{"compound": "Zn2HgS2Se", "space_group": "P3m1", "method": "DFT (PBEsol)", "bulk modulus B [GPa]": 65}